First-principles data

compound	space group	system	functional	remark	result
orthorhombic Ni2Si	Pnma	vacancy-mediated vanadium diffusion, on Ni's site, paired with a vacancy of Ni, axes b < a < c, rich limits set by the pure elements or spontaneous vacancies, ignoring other compounds	optB86b-vdW on r2SCAN geometries	the same calculation in r2SCAN missed its lab check; diffusion in real samples may be far faster	diffusion activation energy at the equilibrium vacancy concentration under Ni-rich conditions 2.62 eV; diffusion activation energy at the equilibrium vacancy concentration under Si-rich conditions 1.82 eV
cubic NTi	Fm-3m	vacancy-mediated cadmium diffusion, on Ti's site, paired with a vacancy of Ti, rich limits set by the pure elements or spontaneous vacancies, ignoring other compounds	optB86b-vdW on r2SCAN geometries	the same calculation in r2SCAN missed its lab check; diffusion in real samples may be far faster	diffusion activation energy at the equilibrium vacancy concentration under Ti-rich conditions 6.04 eV; diffusion activation energy at the equilibrium vacancy concentration under N-rich conditions 3.52 eV
TaN	P-62m	Cu migration by the vacancy mechanism, on Ta's site, paired with a vacancy of Ta, rich limits set by the pure elements or spontaneous vacancies, ignoring other compounds	RPBE on r2SCAN geometries	the same calculation in r2SCAN missed its lab check; may not be converged with the cell's size; diffusion in real samples may be far faster	diffusion activation energy at the equilibrium vacancy concentration under Ta-rich conditions 5.73 eV; diffusion activation energy at the equilibrium vacancy concentration under N-rich conditions 3.76 eV
hexagonal NbSi2	P6_222	vacancy-mediated rhodium diffusion, on Si's site, paired with a vacancy of Si, rich limits set by the pure elements or spontaneous vacancies, ignoring other compounds	RPBE on r2SCAN geometries	the same calculation in r2SCAN missed its lab check; diffusion in real samples may be far faster	diffusion activation energy at the equilibrium vacancy concentration under Nb-rich conditions 1.96 eV; diffusion activation energy at the equilibrium vacancy concentration under Si-rich conditions 2.75 eV